## Al3Fe2Ni [No. 123]
rev-vdW-DF2+SOC results
magnetic moment: 0.14 μB/atom

## Mn2Ni3Ge [P63/mmc]
DFT-LDA results
magnetic moment: 1.36 μB/atom

## BaO4Ru [No. 88], on the lattice of CaRuO4
DFT (PBEsol) results
magnetic moment: 0.33 μB/atom

## CrK2O9Si3 [No. 1]
PBE+U results
magnetic moment: 0.13 μB/atom

## Ba3O3S4V2 [No. 173]
BEEF-vdW results
magnetic moment: 0.17 μB/atom

## Co4CuZr [No. 216], spins parallel
HSE12s results
magnetic moment: 1.12 μB/atom

## Cr2P (dichromium phosphide) [No. 62]
PBEsol+SOC results
magnetic moment: 0.32 μB/atom

## alpha-BFO, +1.8% shear strain between [0001] and [11-20]
r2SCAN meta-GGA results
magnetic moment: 0.00 μB/atom
lab value: BiFeO3 (perovskite): saturation moment per atom = 0.01 μB (in a saturating field, 5 K, weak ferromagnetism of canted antiferromagnet, epitaxial film, SQUID magnetometry)